Relaxed structures from a DFT study of a Ga vacancy near the interface of SiO2 on the polar faces of Al0.25Ga0.75N

They can include metastable forms and reference structures, such as a clean host or a free molecule. Learned potentials proposed many of the starting structures, and made any amorphous part.

A periodic cell (Al20Ga58H6N75O73Si33, charge +2, net moment 1 μB), relaxed in HSE06:
265
Lattice="11.4786 0 0 -0.4415 11.4701 0 0.8757 -0.6175 24.9292" pbc="T T T"
N 8.535 7.15 0.5
N 2.345 8.825 0.482
N 4.652 11.053 0.639
N 9.438 4.133 0.714
N 0.203 6.427 0.725
N 5.464 7.922 0.734
N 6.271 4.886 0.792
N 3.34 5.708 0.759
N 1.913 0.404 0.897
N 7.244 1.879 0.917
N 1.072 3.373 0.871
N 10.78 9.547 0.887
N 7.805 10.289 0.904
N 10.393 1.102 0.97
N 4.163 2.686 0.98
Ga 10.332 7.687 1.224
Ga 4.132 9.287 1.237
Ga 3.769 0.842 1.324
Ga 11.194 4.679 1.335
Ga 8.069 5.388 1.251
Ga 1.961 7.024 1.272
Ga 7.275 8.468 1.316
Al 1.087 10.053 1.277
Ga 6.82 0.057 1.386
Ga 9.039 2.37 1.413
Ga 2.819 3.967 1.442
Al 5.059 6.173 1.41
Al 0.616 1.637 1.468
Ga 5.936 3.16 1.522
Al 9.503 10.83 1.473
N 10.33 7.693 3.22
N 1.133 9.973 3.214
N 3.745 0.861 3.307
N 0.637 1.629 3.34
N 11.211 4.671 3.285
N 8.088 5.428 3.263
N 5.065 6.255 3.341
N 2.022 7.013 3.268
N 7.253 8.413 3.313
N 4.171 9.217 3.287
N 6.809 0.048 3.37
N 8.996 2.38 3.364
N 5.941 3.206 3.443
N 2.844 4.012 3.385
N 9.433 10.753 3.374
Ga 10.817 9.475 3.846
Ga 1.966 0.321 3.873
Ga 10.335 1.098 3.929
Ga 1.066 3.423 3.941
Ga 9.443 4.175 3.907
Al 6.367 4.98 3.919
Al 3.312 5.766 3.921
Ga 0.228 6.454 3.854
Ga 8.619 7.157 3.948
Al 5.521 8.02 3.888
Al 2.421 8.755 3.883
Ga 7.654 10.191 3.931
Ga 4.578 11.034 3.935
Ga 7.236 1.861 3.97
Ga 4.146 2.663 3.951
N 1.914 0.33 5.823
N 6.398 5.034 5.816
N 3.327 5.824 5.831
N 0.242 6.424 5.831
N 2.432 8.75 5.814
N 10.747 9.444 5.799
N 10.274 1.038 5.871
N 7.196 1.823 5.907
N 4.134 2.686 5.892
N 1.026 3.428 5.875
N 9.485 4.178 5.856
N 4.543 11.064 5.899
N 5.659 8.255 5.972
N 7.384 10.048 6.036
Al 11.22 4.679 6.433
Ga 8.185 5.503 6.434
Al 1.961 6.999 6.421
Ga 10.263 7.638 6.357
Al 6.661 0.131 6.519
Ga 3.652 0.893 6.485
Ga 0.599 1.607 6.465
Ga 8.982 2.378 6.452
Ga 5.918 3.215 6.482
Ga 2.808 3.993 6.452
Al 4.094 9.358 6.497
Ga 1.04 10.022 6.453
Ga 9.443 10.697 6.471
Ga 5.106 6.276 6.553
N 6.803 8.868 6.642
N 6.96 8.68 8.018
N 11.18 4.685 8.312
N 1.921 6.993 8.313
N 10.249 7.786 8.317
N 6.699 0.175 8.385
N 3.634 0.931 8.43
N 0.626 1.598 8.403
N 8.958 2.405 8.362
N 5.853 3.278 8.426
N 2.801 3.96 8.381
N 8.029 5.483 8.388
N 4.108 9.297 8.376
N 1.027 10.117 8.409
N 9.415 10.782 8.368
N 5.059 6.292 8.502
Al 4.099 2.716 8.939
Ga 0.117 6.477 8.901
Ga 2.325 8.788 8.937
Ga 7.623 10.382 8.927
Ga 10.295 1.128 8.962
Ga 7.186 1.968 9.025
Ga 1.026 3.41 9.024
Ga 9.422 4.178 8.985
Ga 3.252 5.716 9.038
Ga 8.57 7.203 9.02
Al 1.929 0.396 9.054
Al 6.314 4.987 9.125
Al 5.327 8.061 9.096
Ga 10.752 9.552 9.066
Ga 4.503 11.102 9.055
N 4.067 2.764 10.769
N 11.592 6.528 10.818
N 7.649 10.302 10.825
N 10.268 1.132 10.852
N 9.407 4.136 10.888
N 8.469 7.292 10.922
N 2.319 8.712 10.86
N 1.973 0.417 10.993
N 7.229 1.948 10.959
N 0.965 3.336 10.961
N 3.171 5.759 11.005
N 10.796 9.604 11.049
N 4.492 11.062 11.014
N 6.297 4.964 11.069
N 5.316 8.121 11.063
Al 1.832 6.979 11.197
Ga 6.762 0.14 11.482
Ga 3.78 1.05 11.537
Al 0.521 1.563 11.538
Al 9 2.395 11.528
Ga 11.171 4.703 11.499
Ga 9.392 10.851 11.531
Ga 5.795 3.111 11.578
Ga 2.72 3.92 11.644
Ga 8.135 5.438 11.623
Ga 7.172 8.578 11.626
Ga 1.149 10.089 11.593
Ga 10.284 7.771 11.687
Al 3.902 9.376 11.653
Ga 4.948 6.247 11.774
O 5.035 1.996 13.012
O 11.69 0.946 13.137
O 2.653 9.771 13.101
O 6.927 -0.066 13.236
O 9.302 2.155 13.208
H 2.776 3.801 13.164
O 11.399 5.214 13.214
H 10.378 7.852 13.214
O 8.725 5.352 13.31
O 7.52 8.935 13.376
O 4.971 6.094 13.588
O 9.061 11.056 13.651
Si 10.28 1.102 13.921
Si 7.48 10.416 13.995
Si 10.098 5.287 14.156
Si 5.186 2.284 14.635
O 3.248 7.711 14.588
O 6.365 3.424 14.732
Si 2.989 9.292 14.685
Si 4.125 6.38 14.94
O 4.383 10.051 14.897
O 3.717 2.723 15.135
O 10.161 4.011 15.135
O 3.002 5.232 15.201
O 10.105 6.572 15.163
O 10.613 1.476 15.447
O 5.609 1.018 15.523
O 6.912 10.479 15.511
O 1.143 3.253 15.64
Si 2.674 3.763 15.806
O 7.758 5.597 15.841
O 1.885 9.556 15.828
Si 5.369 10.922 15.839
Si 11.056 2.975 15.963
Si 7.112 4.092 16.028
O 5.03 6.603 16.3
Si 8.944 6.673 16.271
O 8.643 8.269 16.508
O 8.125 3.027 16.692
O 10.928 9.65 16.651
O 5.91 4.293 17.094
Si 0.971 9.393 17.179
Si 9.477 9.39 17.348
O 4.904 10.582 17.335
O 2.936 3.81 17.374
O 10.603 3.09 17.52
Si 5.573 5.781 17.632
O 8.609 10.736 17.61
O 9.451 6.171 17.721
O 1.091 7.933 17.918
Si 9.053 2.977 18.033
O 1.435 10.531 18.255
O 6.907 6.286 18.455
Si 3.123 4.611 18.742
O 4.375 5.643 18.694
O 8.876 1.595 18.82
O 9.879 8.919 18.849
Si 5.387 -0.46 18.896
Si 8.481 0.045 18.935
Si 8.41 5.775 18.898
O 8.554 4.163 19.032
O 1.824 5.537 19.007
O 4.501 0.884 19.116
O 6.912 -0.078 19.165
Si 1.385 7.067 19.284
Si 1.7 -0.381 19.781
O 3.415 3.423 19.788
O 4.465 9.725 19.782
O 2.119 1.168 19.986
O 2.611 7.809 20.03
Si 3.602 1.848 20.075
Si 9.954 9.845 20.184
O 11.215 10.842 20.222
O 8.895 6.482 20.265
O 11.57 6.916 20.271
O 8.682 10.819 20.25
Si 3.288 9.102 20.713
O 2.173 10.264 20.827
Si 10.166 7.129 21.032
O 9.99 8.715 21.323
O 4.362 1.888 21.504
O 5.831 -0.246 22.116
O 3.672 8.659 22.243
O 10.097 6.453 22.545
Si 5.266 1.165 22.602
O 6.168 8.639 23.226
O 5.401 4.214 23.251
O 11.507 4.277 23.321
O 1.608 7.296 23.285
O 6.448 1.943 23.408
O 10.23 1.9 23.428
O 8.816 4.105 23.44
O 2.802 4.678 23.396
O 7.416 6.241 23.431
Ga 6.053 10.382 23.545
O 1.571 0.856 23.554
O 4.7 6.619 23.596
O 8.744 8.305 23.629
Si 2.754 8.365 23.558
O 8.24 -0.572 23.651
Ga 7.051 3.709 23.738
Ga 1.24 5.556 23.685
Si 8.98 6.717 23.678
O 2.052 9.84 23.731
O 10.367 10.311 23.692
O 4.157 0.646 23.755
Si 10.245 3.448 23.822
Ga 11.304 0.561 23.896
Si 4.249 5.075 23.879
Si 6.181 7.229 23.875
Si 2.754 -0.07 24.061
Si 8.891 9.828 24.052
H 8.072 1.221 24.822
H 1.985 2.731 24.777
H 11.587 9.048 24.798
H 5.142 2.104 24.896

A periodic cell (Al20Ga58H6N75O73Si33, charge +1), relaxed in HSE06:
265
Lattice="11.4786 0 0 -0.4415 11.4701 0 0.8757 -0.6175 24.9292" pbc="T T T"
N 2.308 8.832 0.447
N 8.502 7.17 0.489
N 4.628 11.063 0.583
N 9.414 4.15 0.686
N 6.245 4.883 0.738
N 3.299 5.709 0.716
N 0.174 6.437 0.705
N 5.429 7.928 0.691
N 10.768 9.559 0.839
N 1.891 0.412 0.874
N 10.381 1.135 0.932
N 7.232 1.905 0.871
N 1.042 3.391 0.855
N 7.79 10.317 0.86
N 4.14 2.691 0.957
Ga 8.034 5.394 1.229
Ga 10.311 7.709 1.21
Ga 4.095 9.303 1.193
Ga 6.794 0.087 1.332
Ga 3.752 0.845 1.308
Ga 11.162 4.695 1.336
Ga 1.932 7.029 1.259
Ga 7.228 8.505 1.283
Al 1.064 10.063 1.272
Ga 9.021 2.389 1.403
Ga 2.794 3.97 1.423
Al 5.024 6.159 1.355
Al 9.504 10.855 1.417
Al 0.602 1.653 1.455
Ga 5.914 3.167 1.498
N 8.04 5.441 3.225
N 10.293 7.724 3.194
N 4.11 9.236 3.198
N 1.113 9.985 3.199
N 6.776 0.091 3.29
N 3.735 0.856 3.289
N 0.636 1.647 3.321
N 11.176 4.693 3.288
N 5.014 6.209 3.257
N 1.986 7.016 3.255
N 7.168 8.48 3.267
N 9.463 10.794 3.296
N 8.981 2.403 3.352
N 5.916 3.207 3.414
N 2.815 3.999 3.362
Ga 8.531 7.215 3.824
Al 5.415 7.984 3.786
Ga 10.797 9.501 3.844
Ga 7.672 10.275 3.848
Ga 1.958 0.33 3.867
Ga 10.336 1.124 3.915
Ga 4.128 2.657 3.939
Ga 1.038 3.44 3.94
Ga 9.399 4.208 3.915
Al 6.327 4.976 3.908
Al 3.272 5.749 3.9
Ga 0.179 6.483 3.862
Al 2.394 8.763 3.872
Ga 4.58 11.021 3.907
Ga 7.216 1.874 3.958
N 5.192 7.965 5.692
N 1.945 0.348 5.82
N 6.332 4.98 5.815
N 3.249 5.757 5.811
N 0.216 6.453 5.846
N 8.728 7.065 5.754
N 2.409 8.75 5.811
N 10.794 9.517 5.804
N 7.694 10.552 5.784
N 10.338 1.124 5.857
N 7.194 1.856 5.9
N 4.119 2.655 5.885
N 1.004 3.451 5.874
N 9.452 4.21 5.87
N 4.6 11.017 5.886
Al 1.951 6.987 6.421
Al 6.725 0.134 6.505
Ga 3.695 0.856 6.48
Ga 0.632 1.635 6.47
Ga 8.991 2.392 6.454
Ga 5.893 3.194 6.488
Ga 2.785 3.961 6.455
Al 11.194 4.702 6.45
Ga 8.071 5.418 6.541
Ga 5.023 6.217 6.534
Ga 10.378 7.763 6.481
Al 4.115 9.301 6.484
Ga 1.069 10.048 6.458
Ga 9.496 10.796 6.461
N 11.188 4.673 8.335
N 1.94 6.968 8.323
N 6.755 0.117 8.386
N 3.678 0.889 8.435
N 0.657 1.581 8.414
N 8.982 2.384 8.373
N 5.869 3.239 8.442
N 2.814 3.924 8.39
N 10.291 7.777 8.414
N 4.182 9.237 8.383
N 1.069 10.1 8.424
N 9.451 10.769 8.384
N 8.038 5.443 8.478
N 5.064 6.252 8.511
N 7.137 8.489 8.767
Al 4.119 2.681 8.945
Ga 0.136 6.461 8.947
Ga 2.373 8.764 8.932
Ga 10.321 1.11 8.978
Ga 7.212 1.926 9.03
Ga 1.037 3.393 9.038
Ga 9.429 4.159 9.022
Ga 3.271 5.682 9.042
Ga 7.675 10.338 9.006
Al 1.962 0.376 9.057
Ga 8.561 7.206 9.131
Ga 10.786 9.545 9.102
Ga 4.558 11.049 9.05
Al 6.321 4.955 9.159
Al 5.359 7.996 9.226
N 4.089 2.732 10.778
N 10.301 1.116 10.875
N 9.435 4.105 10.928
N 0.16 6.491 10.866
N 2.358 8.691 10.863
N 7.698 10.3 10.924
N 1.998 0.393 11.004
N 7.255 1.92 10.974
N 0.99 3.311 10.98
N 3.202 5.725 11.02
N 4.529 11.026 11.027
N 6.313 4.935 11.111
N 8.546 7.238 11.068
N 10.831 9.585 11.09
Al 1.877 6.956 11.2
N 5.321 8.077 11.189
Ga 6.791 0.12 11.527
Ga 3.805 1.011 11.519
Ga 11.197 4.673 11.529
Al 0.549 1.541 11.558
Al 9.026 2.369 11.554
Ga 5.818 3.083 11.588
Ga 1.181 10.06 11.597
Ga 9.439 10.838 11.573
Ga 2.745 3.891 11.652
Ga 8.161 5.398 11.679
Ga 7.217 8.543 11.69
Al 3.93 9.345 11.688
Ga 4.964 6.208 11.833
Ga 10.346 7.741 11.759
O 5.061 1.982 13.03
O 2.663 9.744 13.116
O 11.711 0.933 13.165
O 9.322 2.131 13.239
H 2.8 3.781 13.174
O 6.942 -0.066 13.29
O 11.378 5.156 13.258
H 10.559 7.857 13.276
O 8.695 5.236 13.384
O 7.532 8.923 13.449
O 4.968 6.028 13.648
O 9.082 11.041 13.715
Si 10.302 1.082 13.954
Si 7.496 10.411 14.042
Si 10.081 5.231 14.199
Si 5.193 2.271 14.647
O 3.261 7.692 14.62
Si 2.993 9.272 14.695
O 6.373 3.405 14.774
O 4.384 10.036 14.914
Si 4.119 6.352 14.98
O 3.721 2.718 15.14
O 10.169 3.991 15.22
O 2.976 5.224 15.247
O 10.08 6.544 15.177
O 10.632 1.45 15.485
O 5.595 1.007 15.55
O 6.912 10.476 15.557
O 1.153 3.22 15.695
Si 2.681 3.742 15.831
O 1.876 9.541 15.825
O 7.739 5.584 15.888
Si 5.364 10.912 15.856
Si 11.068 2.941 16.018
Si 7.11 4.071 16.069
O 5.02 6.577 16.346
Si 8.933 6.658 16.293
O 8.63 8.254 16.527
O 10.911 9.639 16.648
O 8.13 3.013 16.737
O 5.912 4.268 17.142
Si 0.956 9.384 17.17
O 4.881 10.569 17.348
O 2.974 3.779 17.395
Si 9.466 9.38 17.357
O 10.612 3.044 17.577
O 8.605 10.73 17.631
Si 5.573 5.758 17.671
O 9.448 6.161 17.743
O 1.074 7.928 17.915
Si 9.056 2.958 18.076
O 1.416 10.53 18.239
O 6.905 6.268 18.493
O 4.376 5.625 18.737
Si 3.119 4.6 18.756
Si 5.366 -0.463 18.904
O 8.862 1.579 18.867
Si 8.413 5.765 18.925
O 9.874 8.906 18.854
Si 8.464 0.028 18.957
O 1.814 5.53 18.975
O 4.485 0.885 19.116
O 8.567 4.154 19.069
O 6.894 -0.088 19.169
Si 1.376 7.055 19.274
Si 1.677 -0.385 19.765
O 3.377 3.42 19.814
O 4.44 9.722 19.786
O 2.1 1.16 19.975
O 2.604 7.794 20.016
Si 3.579 1.844 20.077
Si 9.946 9.837 20.186
O 11.185 10.86 20.195
O 8.896 6.486 20.283
O 11.569 6.891 20.268
O 8.654 10.782 20.267
Si 3.263 9.093 20.709
O 2.134 10.243 20.807
Si 10.176 7.123 21.044
O 10.024 8.712 21.324
O 4.339 1.888 21.5
O 5.804 -0.246 22.085
O 3.642 8.656 22.236
Si 5.251 1.162 22.588
O 10.098 6.459 22.555
O 5.369 4.204 23.221
O 6.153 8.637 23.173
O 11.488 4.282 23.29
O 2.77 4.699 23.34
O 1.564 7.311 23.259
O 6.439 1.943 23.375
O 10.212 1.916 23.385
O 8.793 4.108 23.398
O 7.404 6.253 23.4
O 1.561 0.875 23.52
Si 2.709 8.376 23.547
Ga 6.03 10.377 23.514
O 8.216 -0.567 23.597
O 4.685 6.614 23.552
O 8.733 8.323 23.592
O 4.143 0.647 23.738
Ga 7.028 3.713 23.711
Ga 1.21 5.566 23.671
Si 8.961 6.735 23.672
O 2.022 9.86 23.69
O 10.348 10.341 23.655
Si 10.222 3.46 23.795
Si 4.217 5.076 23.84
Si 6.159 7.233 23.838
Ga 11.293 0.591 23.873
Si 2.733 -0.058 24.042
Si 8.874 9.848 24.015
H 11.595 9.044 24.749
H 8.072 1.263 24.777
H 1.945 2.754 24.761
H 5.113 2.109 24.873

A periodic cell (Al20Ga58H6N75O73Si33, charge +1, net moment 4 μB), relaxed in HSE06:
265
Lattice="11.4786 0 0 -0.4415 11.4701 0 0.8757 -0.6175 24.9292" pbc="T T T"
N 2.306 8.832 0.446
N 8.501 7.17 0.489
N 4.626 11.064 0.581
N 9.413 4.15 0.685
N 6.245 4.883 0.737
N 3.298 5.709 0.715
N 0.173 6.437 0.704
N 5.428 7.928 0.691
N 10.767 9.559 0.837
N 1.89 0.412 0.873
N 10.38 1.135 0.931
N 7.231 1.905 0.871
N 1.041 3.391 0.854
N 7.789 10.317 0.86
N 4.139 2.691 0.956
Ga 8.033 5.393 1.229
Ga 10.31 7.709 1.21
Ga 4.093 9.303 1.192
Ga 6.792 0.087 1.33
Ga 3.751 0.846 1.308
Ga 11.162 4.695 1.335
Ga 1.931 7.028 1.258
Ga 7.227 8.505 1.282
Al 1.063 10.063 1.272
Ga 9.02 2.389 1.403
Ga 2.794 3.97 1.423
Al 5.023 6.159 1.354
Al 9.503 10.855 1.416
Al 0.601 1.653 1.454
Ga 5.913 3.168 1.498
N 8.039 5.44 3.224
N 10.293 7.724 3.193
N 4.108 9.237 3.196
N 1.111 9.985 3.198
N 6.774 0.092 3.288
N 3.734 0.857 3.288
N 0.635 1.647 3.321
N 11.175 4.693 3.287
N 5.013 6.209 3.255
N 1.985 7.016 3.255
N 7.166 8.48 3.268
N 9.463 10.794 3.294
N 8.98 2.403 3.352
N 5.915 3.207 3.414
N 2.814 3.999 3.361
Ga 8.53 7.214 3.824
Al 5.412 7.984 3.784
Ga 10.795 9.501 3.843
Ga 7.671 10.277 3.847
Ga 1.957 0.331 3.867
Ga 10.335 1.124 3.914
Ga 4.127 2.657 3.939
Ga 1.037 3.439 3.939
Ga 9.398 4.208 3.915
Al 6.326 4.977 3.907
Al 3.271 5.75 3.9
Ga 0.178 6.483 3.862
Al 2.392 8.763 3.872
Ga 4.578 11.022 3.905
Ga 7.214 1.874 3.958
N 5.185 7.966 5.688
N 1.944 0.348 5.819
N 6.332 4.982 5.815
N 3.249 5.757 5.811
N 0.217 6.452 5.846
N 8.734 7.059 5.753
N 2.406 8.751 5.81
N 10.792 9.516 5.804
N 7.693 10.56 5.781
N 10.338 1.123 5.857
N 7.192 1.858 5.9
N 4.119 2.656 5.885
N 1.004 3.451 5.874
N 9.452 4.207 5.87
N 4.599 11.017 5.885
Al 1.951 6.987 6.42
Al 6.723 0.137 6.505
Ga 3.694 0.856 6.48
Ga 0.632 1.635 6.47
Ga 8.99 2.391 6.453
Ga 5.892 3.195 6.488
Ga 2.784 3.961 6.454
Al 11.194 4.701 6.45
Ga 8.071 5.416 6.542
Ga 5.023 6.218 6.533
Ga 10.38 7.762 6.481
Al 4.112 9.302 6.483
Ga 1.067 10.048 6.458
Ga 9.495 10.795 6.461
N 11.188 4.673 8.335
N 1.941 6.968 8.323
N 6.755 0.117 8.386
N 3.678 0.888 8.434
N 0.657 1.581 8.413
N 8.982 2.383 8.372
N 5.869 3.239 8.442
N 2.814 3.924 8.389
N 10.291 7.777 8.414
N 4.183 9.237 8.382
N 1.069 10.1 8.423
N 9.451 10.769 8.383
N 8.038 5.443 8.478
N 5.065 6.253 8.511
N 7.138 8.487 8.774
Al 4.119 2.681 8.945
Ga 0.137 6.461 8.947
Ga 2.374 8.764 8.932
Ga 10.321 1.11 8.978
Ga 7.212 1.926 9.03
Ga 1.037 3.393 9.038
Ga 9.429 4.158 9.023
Ga 3.271 5.683 9.042
Ga 7.675 10.337 9.005
Al 1.962 0.376 9.057
Ga 8.562 7.205 9.134
Ga 10.786 9.544 9.102
Ga 4.557 11.049 9.05
Al 6.321 4.955 9.159
Al 5.359 7.996 9.229
N 4.089 2.731 10.777
N 10.301 1.115 10.875
N 9.435 4.104 10.928
N 0.161 6.49 10.866
N 2.358 8.692 10.863
N 7.698 10.299 10.924
N 1.998 0.393 11.004
N 7.255 1.919 10.974
N 0.99 3.311 10.98
N 3.203 5.725 11.02
N 4.528 11.026 11.027
N 6.314 4.935 11.111
N 8.548 7.236 11.071
N 10.831 9.585 11.09
Al 1.878 6.957 11.2
N 5.321 8.077 11.191
Ga 6.79 0.119 11.527
Ga 3.805 1.012 11.52
Ga 11.198 4.673 11.528
Al 0.55 1.54 11.558
Al 9.026 2.368 11.554
Ga 5.818 3.083 11.587
Ga 1.18 10.06 11.595
Ga 9.439 10.837 11.573
Ga 2.746 3.892 11.652
Ga 8.162 5.397 11.68
Ga 7.217 8.542 11.69
Al 3.929 9.345 11.69
Ga 4.964 6.207 11.834
Ga 10.347 7.74 11.76
O 5.061 1.983 13.03
O 2.665 9.742 13.118
O 11.711 0.933 13.165
O 9.323 2.131 13.24
H 2.799 3.78 13.174
O 6.942 -0.067 13.289
O 11.377 5.155 13.258
H 10.563 7.857 13.277
O 8.694 5.233 13.386
O 7.533 8.922 13.449
O 4.969 6.027 13.649
O 9.083 11.04 13.714
Si 10.303 1.081 13.954
Si 7.497 10.411 14.041
Si 10.082 5.23 14.2
Si 5.194 2.271 14.648
O 3.262 7.691 14.621
Si 2.995 9.271 14.697
O 6.373 3.404 14.775
O 4.386 10.035 14.915
Si 4.119 6.351 14.981
O 3.722 2.717 15.141
O 10.17 3.991 15.221
O 2.976 5.223 15.246
O 10.08 6.544 15.177
O 10.632 1.449 15.485
O 5.595 1.006 15.55
O 6.914 10.477 15.557
O 1.154 3.218 15.695
Si 2.681 3.742 15.831
O 1.877 9.541 15.826
O 7.739 5.584 15.889
Si 5.366 10.912 15.857
Si 11.068 2.94 16.019
Si 7.111 4.071 16.069
O 5.019 6.576 16.346
Si 8.933 6.658 16.293
O 8.63 8.254 16.528
O 10.912 9.64 16.649
O 8.13 3.013 16.738
O 5.912 4.268 17.142
Si 0.956 9.385 17.171
O 4.883 10.57 17.348
O 2.975 3.78 17.395
Si 9.466 9.38 17.357
O 10.613 3.042 17.578
O 8.606 10.73 17.632
Si 5.573 5.758 17.672
O 9.449 6.162 17.744
O 1.073 7.928 17.915
Si 9.057 2.958 18.077
O 1.417 10.53 18.24
O 6.906 6.268 18.493
O 4.377 5.624 18.738
Si 3.119 4.6 18.756
Si 5.367 -0.463 18.904
O 8.862 1.578 18.868
Si 8.414 5.765 18.925
O 9.875 8.906 18.854
Si 8.465 0.028 18.958
O 1.814 5.53 18.975
O 4.485 0.885 19.116
O 8.569 4.154 19.07
O 6.894 -0.087 19.17
Si 1.376 7.056 19.275
Si 1.677 -0.384 19.766
O 3.376 3.42 19.814
O 4.441 9.722 19.786
O 2.1 1.16 19.975
O 2.604 7.794 20.016
Si 3.579 1.844 20.077
Si 9.947 9.836 20.187
O 11.185 10.861 20.195
O 8.896 6.486 20.283
O 11.569 6.89 20.268
O 8.655 10.782 20.268
Si 3.264 9.093 20.709
O 2.135 10.244 20.807
Si 10.176 7.122 21.045
O 10.025 8.712 21.325
O 4.339 1.889 21.499
O 5.802 -0.246 22.085
O 3.642 8.655 22.236
Si 5.249 1.163 22.589
O 10.097 6.459 22.556
O 5.368 4.204 23.22
O 6.153 8.637 23.172
O 11.487 4.281 23.29
O 2.769 4.699 23.34
O 1.563 7.311 23.257
O 6.438 1.942 23.375
O 10.21 1.916 23.384
O 8.792 4.108 23.398
O 7.403 6.252 23.4
O 1.56 0.874 23.518
Si 2.708 8.376 23.547
Ga 6.029 10.377 23.513
O 8.214 -0.567 23.597
O 4.684 6.614 23.552
O 8.732 8.322 23.592
O 4.141 0.649 23.738
Ga 7.027 3.713 23.71
Ga 1.209 5.566 23.671
Si 8.96 6.735 23.672
O 2.022 9.86 23.689
O 10.346 10.342 23.655
Si 10.221 3.46 23.794
Si 4.216 5.076 23.839
Si 6.158 7.233 23.838
Ga 11.291 0.591 23.873
Si 2.732 -0.058 24.041
Si 8.873 9.848 24.015
H 11.594 9.044 24.747
H 8.07 1.264 24.776
H 1.945 2.754 24.76
H 5.112 2.109 24.872
